Computed values

r2SCAN+rVV10 predicts that a supported Zn_3 cluster on bare α-Al$_2$O$_3$(0001) (most stable flat-lying geometry) (remark: the flat form isn't level) has a shortest Zn-Zn distance within the cluster of 2.50 Å, a shortest distance to a surface O atom of 2.04 Å, a net Bader charge on the cluster of 0.15 e, a net Hirshfeld spin moment on the cluster of 0.0 μB and an adhesion energy against the free cluster frozen in this shape (positive if bound) of 1.82 eV. r2SCAN+rVV10 predicts that a 3-atom Zn cluster on Si(111), with one H on each top Si atom (lowest flat-lying form) has a shortest Zn-Zn distance within the cluster of 2.66 Å, a shortest distance to a surface H atom of 2.43 Å, a net Bader charge on the cluster of 0.10 e, a net Hirshfeld spin moment on the cluster of 0.0 μB and an adhesion energy against the free cluster frozen in this shape (positive if bound) of 0.52 eV. DFT-PBEsol gives Zn5 cluster adsorbed on the bare TiN(111) surface with Ti termination (lowest-energy 3D or upright configuration) (remark: the slab's magnetism may be an artefact) a shortest Zn-Zn distance within the cluster of 2.48 Å, a shortest distance to a surface Ti atom of 2.54 Å, a net Bader charge on the cluster of -1.91 e, a net Hirshfeld spin moment on the cluster of 0.0 μB and an adhesion energy against the free cluster frozen in this shape (positive if bound) of 7.75 eV. r2SCAN+rVV10 predicts that zinc cluster (n = 6) on a monolayer WSe$_2$ support (lowest-energy 3D or upright configuration) has a shortest Zn-Zn distance within the cluster of 2.56 Å, a shortest distance to a surface Se atom of 3.06 Å, a net Bader charge on the cluster of 0.26 e, a net Hirshfeld spin moment on the cluster of 0.0 μB and an adhesion energy against the free cluster frozen in this shape (positive if bound) of 1.14 eV. r2SCAN+rVV10 predicts that a 6-atom zinc nucleus on the clean AlN(10$\bar{1}$0) surface (lowest-energy 3D or upright configuration) has a shortest Zn-Zn distance within the cluster of 2.39 Å, a shortest distance to a surface N atom of 1.98 Å, a net Bader charge on the cluster of 0.04 e, a net Hirshfeld spin moment on the cluster of 0.0 μB and an adhesion energy against the free cluster frozen in this shape (positive if bound) of 6.43 eV. r2SCAN+rVV10 gives an adsorbed zinc cluster of 4 atoms on clean monoclinic HfO$_2$($\bar{1}$11) (lowest-energy 3D or upright configuration) a shortest Zn-Zn distance within the cluster of 2.38 Å, a shortest distance to a surface O atom of 2.00 Å, a net Bader charge on the cluster of 0.29 e, a net Hirshfeld spin moment on the cluster of 0.0 μB and an adhesion energy against the free cluster frozen in this shape (positive if bound) of 2.14 eV.